Simulation summary

## hexagonal La2O3 [P-3m1], F on O's site next to Sr on La's site, charge +1, spin 1/2, on the O site with 6 La at a mean 2.73 Å, about C1 symmetry, nucleus: La with 7 O at 2.31 to 2.81 Å, 2.81 Å from the atom with the most spin
r2SCAN on HSE06 geometries results
remark: a lower, rearranged state exists; the isotropic part lacks core polarization
isotropic ¹³⁹La hyperfine coupling a: -23.2 MHz
axial ¹³⁹La hyperfine coupling b (A∥ = a + 2b): 4.47 MHz